Crystal  Space group  System  Functional  Remark  Result
gaseous FeI2(CO)4  -  name: tetracarbonyldiiodoiron  ωB97X-D3(BJ)  -  central atom–ligand distance d(Fe–I) 2.569 Å; central atom–ligand distance d(Fe–C) 1.859 Å; smallest angle between two Fe–C bonds at the same Fe atom 90 deg; largest carbon–iron–carbon bond angle 180 deg; bond angle ∠(C–Fe–I) 90 deg; θ_I-Fe-I 180 deg
process P(O)(OH)2(OP(O)(OH)2) + H2O → H3PO4 + H3PO4 under aqueous conditions  -  undissociated solutes at 1 mol L⁻¹ in pure water, no explicit solvent molecules  LC-ωPBE-D3(BJ)/SMD//B3LYP-D4  checked against only a few measurements  Gibbs free energy of reaction at 25 °C -25.9 kJ mol⁻¹
missing oxygen atom near the interface of o-Hf0.5Zr0.5O2(100) on a-Al2O3  -  0.0 Å into the amorphous Al2O3 from interface 1, total charge +1, reaction: H in the O vacancy → the vacancy + H on a nearby anion  r²SCAN  one path at one site in one model; not checked against measurements  forward energy barrier 2.69 eV
NbSiAs  P4/nmm  r2SCAN structure  r2SCAN+SOC  -  areal ballistic conductance for transport normal to the (001) plane 0.118 ×10¹⁵ S/m²; areal ballistic conductance for transport normal to the (100) plane 0.145 ×10¹⁵ S/m²; areal ballistic conductance for transport normal to the (110) plane 0.147 ×10¹⁵ S/m²; areal ballistic conductance for transport normal to the (101) plane 0.145 ×10¹⁵ S/m²; areal ballistic conductance for transport normal to the (111) plane 0.145 ×10¹⁵ S/m²
gaseous tetrachlorooxomolybdenum (MoOCl4)  -  Mo atom (bonded to O and 4 Cl), gas phase, single molecule  r2SCAN ΔSCF on r2SCAN+rVV10 geometries  its lab check passed, but lacked some of these elements; functionals disagree widely; less sure for a transition metal in a compound  core-level Mo 3d5/2 binding-energy shift (relative to Mo bonded to 6 C in gaseous hexacarbonylmolybdenum) 5.23 eV; initial-state part of the Mo 3d5/2 shift (relative to Mo bonded to 6 C in gaseous hexacarbonylmolybdenum) 4.94 eV; final-state (screening) part of the Mo 3d5/2 shift (relative to Mo bonded to 6 C in gaseous hexacarbonylmolybdenum) 0.29 eV
amorphous InGaZnO4 of low density (5.24 g/cm³)  -  Zn atom (bonded to 3 O at 1.84 to 1.95 Å), defect-free, quenched sample 5  r²SCAN  such values missed their lab check; a learned potential made the glass  C_Q(⁶⁷Zn) 51.5 MHz; electric field gradient asymmetry parameter 0.57
amorphous Si3N4, surface groups: 4.3 NH2/nm² + 4.3 NH/nm²  -  reaction [C2H4S2]H* + MoO2Cl2 → [C2H4S2]MoO2Cl* + HCl at a full inhibitor layer of 1,2-ethanedithiol (bound by ethanedithiol + NH2* → C2H5S2* + NH3; 3.4 per nm²), less one molecule per cell,, slab cell with a surface area of 1.16 nm²  r2SCAN+rVV10  one patch of a glass that a learned potential made; the reference layer relaxed to a lower form; the slab has a lower form  q_Bader of the reacting S atom at the transition state -0.40 e; q_Bader of the reacting H atom at the transition state 0.34 e; q_Bader of the reacting Mo atom at the transition state 2.38 e; q_Bader of the reacting Cl atom at the transition state -0.51 e
p-OSG (SiCOH) with 2 CH3 per 3 Si (cell composition Si27C18O45H54)  -  one CO2 molecule, most favorable site in one cell, center to nearest glass atom 2.64 Å before insertion, shortest contact after insertion 2.58 Å for O–H  r2SCAN+rVV10  not checked against measurements; the glass is a bond-switching model  solution energy (relative to the free gas, negative if bound) -0.39 eV; change in zero-point energy on dissolution 0.02 eV